Computed values

tetragonal KBiNb2O6 in P4/mmm, at 5 GPa by DFT-PBE -> cell volume per atom 12.9 Å3/atom